Computed values

- CdSnGeAsP (P1), at 300 K: r2SCAN phononic part of the thermal conductivity for heat flow along the crystallographic a axis 3.7 W m-1 K-1, κL,b 3.2 W m-1 K-1, κL along c 2.4 W m-1 K-1